Formula & Symmetry & Case & Theory & Remark & Result \\
\hline
Al1 Hf2 N5 Ti2 & Imm2 & - & MACE-MPA-0 (machine-learned potential) & - & volume 10 Å³/atom \\
Pt2 Re2 Se7 Te1 & Pm & - & PBE+D3(BJ) & - & formation energy 0.0 eV/atom \\
Cd1 Mg1 S1 Se1 & Pmm2 & uniaxial strain ∥ [010]: -1% & CHGNet 0.3.0 (machine-learned potential) & - & volume 27 Å³/atom \\
Ge2 Pb1 Si1 & P-4m2 & uniaxial strain ∥ [100]: -1.2% & PBEsol & doubtful & density of states within about 0.2 eV of the Fermi level 0.106 states/eV per atom \\
four-layer hexagonal barium ruthenate & - & - & PBEsol & doubtful & density of states within about 0.4 eV of the Fermi level 0.587 states/eV per atom \\
Au1 N3 Si2 & Cmc2_1 & biaxial ε∥ = +2.4%, (100) plane & PET-OMat-S+D3(BJ) (machine-learned potential) & - & volume 11 Å³/atom \\
Mo1 Se2 Te2 W1 & P3m1 & - & rev-vdW-DF2 & - & formation energy -0.4 eV/atom \\
Au1 In4 & C2/m & - & SCAN & - & density of states within about 0.2 eV of the Fermi level 0.406 states/eV per atom \\